Calculated properties

gaseous Mg(NH2)(OtBu) (name: amido(tert-butoxo)magnesium) was studied in B2GP-PLYP-D3(BJ)//ωB97X-D3(BJ) (remark: not checked against measurements), where its vertical IP equals 8.82 eV, its AIE (cation rearranges) equals 8.56 eV, its adiabatic electron affinity equals 0.28 eV and its vertical detachment energy of the anion equals 1.07 eV.

Within r²SCAN, an O atom (bonded to 2 In and 1 Zn at 1.90 to 2.06 Å) in amorphous 3:1:2 indium-gallium-zinc oxide (defect-free, melt-quenched sample 1) (remark: such values missed their lab check; a learned potential made the glass) is found to have a ¹⁷O quadrupole coupling constant (C_Q) of 5.36 MHz and a quadrupolar asymmetry of 0.11.

an O vacancy near an interface of the Hf0.5Zr0.5O2/SiO2/Si(001) stack (1.7 Å into the amorphous SiO2 from interface 3, the second interface of SiO2 with Hf0.5Zr0.5O2, at a site bonded to 2 Si) was studied in HSE (remark: one site in one model; one charge is only metastable; this method missed its lab check), where its +1/0 trap level above the silicon valence band edge equals -0.89 eV, its (+1/0) charge transition level below the CBM of Si equals 2.02 eV, its defect level (+1/0) above EV of a-Hf0.5Zr0.5O2 equals 2.40 eV, its Ec − E(+1/0), amorphous Hf0.5Zr0.5O2 equals 2.91 eV, its defect level (+1/0) above EV of a-SiO2 equals 2.94 eV and its Ec − E(+1/0), amorphous SiO2 equals 4.53 eV.

A Hf dopant on a Si site in Mo1 Si2 in I4/mmm, #139 was studied in LAK + defect scattering theory (remark: not checked against measurements; only the initial slope, as a whole at.% may add far less), where its isotropic average of the dilute-limit defect resistivity per at.% equals 15.8 μΩ cm per at.%.

Within r²SCAN, yttrium-doped wurtzite GaN (25% of cation sites) (no applied stress, one SQS realization with cell contents Ga36Y12N48, uniformly poled (one domain)) (remark: not checked against measurements) is found to have an elastic constant C11 of 258 GPa, an elastic constant C12 of 127 GPa, an elastic constant C13 of 113 GPa, an elastic constant C33 of 247 GPa and an elastic constant C44 of 70 GPa.

An O atom (bonded to 3 Ga at 1.86 to 1.89 Å) (the 3rd highest in coupling of 3 such) in amorphous Ga2O3 (defect-free, quenched sample 1) was studied in r²SCAN (remark: such values missed their lab check; a learned potential made the glass), where its ¹⁷O quadrupole coupling constant (C_Q) equals 5.39 MHz and its quadrupolar asymmetry equals 0.38.

The initial uptake of tetrakis(dimethylamido)hafnium after the inhibitor acetylacetone (enol) (100 Pa; a layer with a one-molecule gap in each cell wherever it stays) on bare W(110) versus amorphous TiO2 with 4.1 OH per nm² (precursor at 10 Pa) was studied in transition-state theory on r2SCAN+rVV10 (no better than guessing on published processes) (remark: this method missed its lab check on sticking probabilities; first steps on ideal surfaces, not a film's selectivity; one patch of a glass that a learned potential made; this approach missed its lab check on selectivity; uptake on W(110) is rough), where its log10 of the W(110)/TiO2 uptake rate ratio at 150 °C equals -3.4.

complex formation in water (C2H3O3⁻ + [Ru(H2O)6]³⁺ ⇌ [Ru(C2H3O3)(H2O)4]²⁺ + 2 H2O) (ligand, in any protonation state: glycolate) was studied in PBE0-D3(BJ)/SMD//B3LYP-D4 with no outer waters (remark: the same calculation in ωB97M-V/SMD missed its lab check; the method's mean absolute error on like measurements is 8.8 log units), where its log K for binding at 25 °C equals 14.4.

Within GGA-PBEsol, a Re substitutional in face-centered cubic Ir (remark: this method missed its lab check) is found to have a defect relaxation volume of 0.3 Å³, a rate of change of formation energy with (111) in-plane biaxial tensile strain of -11 meV/% and a formation energy change per unit tensile strain under [100] uniaxial stress of -3 meV/%.

acetone adsorbed on α-cristobalite SiO2(101) with 2.4 OSiMe3 and 2.4 OH per nm² (non-dissociative adsorption, θ = 0.61 nm⁻²) was studied in RPBE-D3//r2SCAN+rVV10 (remark: not checked against measurements; distant slab atoms move, so it may depend on the cell's size; one of several forms of this termination; at best metastable, as a reacted form is lower in r2SCAN+rVV10), where its adsorption energy, defined as E(adsorbate/surface) − E(surface) − E(free adsorbate) equals -0.53 eV.

Within rev-vdW-DF2, the band of the rock of SiH2 bonded to C and Ge (mixed with the rock of CH3 bonded to Si; one mode per cell) at the reacting site after the step SiH3CH3(g) → SiH2CH3* + H* (at neighbouring atoms of two dimers in one row (bare Ge and bare Ge)) on clean Si(001)-(2×1) surface (lateral cell size 2.4 nm²) (remark: the product may have lower forms) is found to have a ν̃_harm of 431 cm^-1.

An ordered monolayer of the alcohol C8H18O (R-OH → RO* + H*, R = octyl, H* on a surface anion) on bare (0001) surface of α-Al2O3 (packing density 3.41 molecules/nm², 2 per supercell) was studied in BEEF-vdW on rev-vdW-DF2 geometries (remark: this kind of calculation missed its lab check; such changes were mostly too negative; protons moved, so the layer isn't quite the equation's product; a surface atom has sunk, which raises the work function, and another form may be as low), where its coating-induced work function change Δφ from the vacuum level shift under flat-band conditions equals -0.37 eV.

Within r²SCAN, Hf0.5Zr0.5O2 (polar orthorhombic Pca2₁) doped with Sr on 3.12% of the cation sublattice and charge-balanced by vacancies on 1.56% of O sites ((001) layer biaxially strained by +1%, one Zr16Hf15SrO63 quasirandom cell, no configurational averaging) (remark: not checked against measurements) is found to have a calculated bandgap (counting any defect levels) of 4.05 eV.

gaseous RhOBr⁺ (quartet, cation of: bromooxorhodium) was studied in B2GP-PLYP-D3(BJ)//ωB97X-D3(BJ) (remark: the doublet is spin-contaminated, so the true gap may differ much; a ground state's spin is unsure), where its ΔEel(quartet → doublet) equals 0.15 eV.

Within HSE06 on r2SCAN geometries, a Zn atom (bonded to 4 O at 1.92 to 2.05 Å) in amorphous 1:1:4 indium-gallium-zinc oxide (defect-free, melt-quenched sample 3) (remark: such values missed their lab check; a learned potential made the glass) is found to have a ⁶⁷Zn NQCC (C_Q) of 16.1 MHz.

An O vacancy holding two H (charge +1; as two H on metals; the missing O was bonded to 4 In and 1 Zn; nearest metals Zn at 1.9 Å, In at 2.4 Å, In at 2.6 Å, In at 2.8 Å and In at 2.8 Å) in amorphous In-Zn-O with In:Zn = 5:1 was studied in HSE06 on r2SCAN geometries (remark: not checked against measurements; a learned potential made the glass; the structure isn't a minimum in HSE06; this form is never the stable one in HSE06), where its In, Ga and H hyperfine-induced ESR width (SD of the full spectrum about its centre) equals 35.8 mT, its rms width of the whole ESR spectrum from In, Ga and H hyperfine coupling with the dominant nucleus omitted equals 22.9 mT and its spin-density participation ratio normalised to a cell of about 170 atoms equals 0.051.